Within r2SCAN-D4//ωB97X-D3(BJ), the gas-phase dissociation Mo(MeCp)(CO) → Mo(MeCp) + CO (remark: not checked against measurements; a ground state's spin is unsure) is found to have a bond dissociation energy at 0 K of 2.45 eV.

Within HSE06, a Ga vacancy near the interface of Al2O3 on GaN(0001) (0.8 Å into the GaN from interface 1, the Ga face, (0001), of GaN against Al2O3, at a site bonded to 3 N + 1 O) (remark: one site in one model; includes a wider rearrangement of the stack; not converged with the cell's size; a broken-symmetry spin state; this method missed its lab check) is found to have an effective correlation energy U (charge -1) of 0.53 eV.

The reaction [S]* + HfCl4 → Cl* + [S]HfCl3* at a full inhibitor layer of butanethiol (bound by BuSH → C4H9* + S* + ½ H2; 2.7 per nm²) on bare W(110) (1.48 nm² cell, gas at 10 Pa) was studied in transition-state theory on optB88-vdW//r2SCAN+rVV10 (remark: not checked against measurements; an unconfirmed saddle; the product can fall back, so it assumes a further step that takes 1 s; the top may be a constrained point on the way into the layer; with estimated vibrations), where its log10 of the net rate per site in s⁻¹, ignoring competing reactions (150 °C) equals -6.5, its log10 of the net rate per site in s⁻¹, ignoring competing reactions (250 °C) equals -7.9 and its log10 of the net rate per site in s⁻¹, ignoring competing reactions (350 °C) equals -8.9.

Within HISS, a Si dangling bond (backed by two Si and one O) with added NH2 near the interface of HfO2/SiO2 on Si(001) (0.6 Å into the Si from interface 1, the upper (001) face of Si against SiO2) (remark: one site in one model; shallow levels aren't counted; a lower structure may be missing) is found to have a stable charge across the gap of Si of 0.00 e.

thermal ALD of Mo on Mo(110) from MoO2(acac)2, then O3, then H2 (doses: 10 Pa for 2 s then 100 Pa for 10 s then 100 Pa for 10 s, with 5 s purges, acac: acetylacetonate) was studied in a mean-field microkinetic model on optB88-vdW//rev-vdW-DF2 (worse than guessing on published processes) (remark: this model missed its lab check; the model has no sink for the precursor's carbon, so any that stays limits growth; saturation is unsure, as dense layers rebuild the surface; no growth of Mo, with solid MoO2 favoured; that may be false, as this functional puts deposition too far uphill), where its net Mo growth per cycle (100 °C) equals 0.00 atoms/nm², its net Mo growth per cycle (200 °C) equals 0.00 atoms/nm², its net Mo growth per cycle (300 °C) equals 0.00 atoms/nm² and its net Mo growth per cycle (400 °C) equals 0.00 atoms/nm².

Within r2SCAN+rVV10, the reaction B2H6(g) → BH3* + BH3(g) (dissociative adsorption; one BH3 stays on the Si atom) at the two atoms of one dimer (bare Si and bare As) on otherwise H-terminated Si(001)-(2×1) (2.36 nm² cell) is found to have a zero-point correction to the adsorption energy before reaction of 0.02 eV and a zero-point correction to the reaction energy (from the separated reactants to the separated products) of -0.24 eV.

Within r2SCAN+rVV10, hexafluoroacetylacetone (enol) adsorbed on fluorinated monoclinic HfO2(001), with 7.6 bridging F per nm² (coverage 0.95 per nm², reacted: split into C5HO2F6 (on Hf) and H (on O), 1 O-H bond opened) (remark: not checked against measurements; one of several forms of this termination; the surface is metastable, as it has a lower form; other products may be lower) is found to have a reactive adsorption energy from the gas (negative if exothermic) of -1.77 eV.

a stack of MoS2, WS2 and WS2 (bottom to top) in AbA CaC AcA stacking (sites lettered from the bottom, anions in capitals, strained to a common lattice) was studied in HSE06 on r2SCAN+rVV10 geometries (remark: not checked against measurements), where its valence band maximum relative to the vacuum above (at Γ) equals -5.632 eV, its share of the valence band maximum on layer 1 from the bottom equals 16 %, its share of the valence band maximum on layer 2 from the bottom equals 60 %, its share of the valence band maximum on layer 3 from the bottom equals 24 %, its conduction band minimum relative to the vacuum above (at K) equals -4.153 eV and its share of the conduction band minimum on layer 1 from the bottom equals 100 %.

A substitutional Hf impurity at the Zn site (HfZn) in rhombohedral GaInO4Zn [R3m] (ordered model, charge +2, no free-carrier scattering, 1e20 defects/cm³, averaged over directions) was studied in PBEsol (partly with r2SCAN force constants) + T-matrix and Boltzmann transport (remark: the same calculation in r2SCAN missed its lab check on dopants that give free carriers; the defect's scattering is probably a little low; the real, disordered material conducts heat much less well), where its lattice thermal conductivity at 200 K equals 28.9 W/(m K), its lattice thermal conductivity at 400 K equals 13.5 W/(m K) and its lattice thermal conductivity at 600 K equals 8.86 W/(m K).

A vacancy of F next to interstitial H in CaF2 [Fm-3m] (charge 0, atom: F with 4 Ca at 2.35 to 2.36 Å, 2.7 Å from the defect) was studied in r2SCAN ΔSCF (remark: such values missed their lab check, which had only other elements; the H fills the vacancy), where its core-level F 1s binding-energy shift (relative to the perfect crystal) equals -0.04 eV, its initial-state part of the F 1s shift (relative to the perfect crystal) equals 0.04 eV and its final-state (screening) part of the F 1s shift (relative to the perfect crystal) equals -0.08 eV.

B2 MgAg [Pm-3m] (r2SCAN structure) was studied in r2SCAN with spin–orbit coupling + Boltzmann transport with a constant relaxation time (remark: the same calculation in r2SCAN missed its lab check on Hall coefficients for a constant mean free path), where its ordinary weak-field Hall coefficient at 295 K (negative if electron-like) equals -0.061 ×10⁻¹⁰ m³/C.

Within DD-PBE0 on HSE06 geometries, the O self-interstitial (O_i) in alpha-quartz O2Si (charge +1, spin 1/2, about C1 symmetry, nucleus: Si with 4 O at 1.60 to 1.64 Å, 3.92 Å from the atom with the most spin) is found to have a net spin on the atom (in its Voronoi cell) of 0.000 electrons.

Within r2SCAN with HSE06 band edges, a substitutional N impurity at the O site (NO) in monoclinic O2Zr (on the 4e site with 3 Zr + 1 O neighbours at a mean 2.21 Å, in the growth that favours it most, with chemical potentials relative to the elements of -1.03 eV for N and -4.17 eV for O) (remark: not checked against measurements) is found to have a formation energy with Fermi level at valence band top (charge +3) of -2.54 eV, a formation energy with Fermi level at valence band top (charge +2) of -1.13 eV, a formation energy with Fermi level at valence band top (charge 0) of 2.36 eV, a formation energy with Fermi level at valence band top (charge -1) of 4.41 eV and a formation energy with Fermi level in mid gap of 1.80 eV.

A Cl interstitial defect (Cl_i) in cubic RuSi [Pm-3m] (most stable site, Cl next to 2 Si and 4 Ru, Cl taken from HCl with release of H2) was studied in r2SCAN+rVV10 on rescaled r2SCAN geometries (remark: not checked against measurements; the small cell strains the interstitial, raising its energy), where its solution energy (without zero-point energy) equals 9.77 eV and its solution energy (with zero-point energy from r2SCAN) equals 9.78 eV.

Within RPBE+D4, diffusion of the Co self-interstitial along the coincidence interface of Si-terminated CoSi2(111) with two sheets of graphene (matched at 3:7 surface cells, rotated by 10.9°, graphene strained by 0.1% and 0.1%) (remark: the same calculation in r2SCAN missed its lab check; an idealized interface; not relaxed in its magnetic state; a lower path may exist) is found to have a migration barrier (along [-101]) of 2.07 eV and a migration barrier (along [1-21]) of 2.07 eV.

Within r2SCAN, a N-on-Si antisite (NSi) in beta-N4Si3 (charge -3, C1 symmetry, atom: the defect's N, with 2 N and 1 Si as neighbours) (remark: further local modes may be missing) is found to have an on-site force constant (stiffest axis, with all other atoms held) of 21.8 eV/Å², an on-site force constant (middle axis, with all other atoms held) of 17.0 eV/Å² and an on-site force constant (softest axis, with all other atoms held) of 8.03 eV/Å².